First-principles data

Q: What does PBE0-D3(BJ)//ωB97X-D3(BJ) give for gaseous C2Cl4 (name: tetrachloroethylene)?
A: The vertical ionization energy is 9.22 eV and the adiabatic ionization energy is 8.93 eV.

Task: estimate the B2GP-PLYP-D3(BJ)//ωB97X-D3(BJ) result for gaseous CoI3 (name: cobalt triiodide) (remark: not checked against measurements).
Answer: vertical ionization energy 8.73 eV, adiabatic ionization energy (the cation is rearranged) 8.80 eV and adiabatic electron affinity 4.15 eV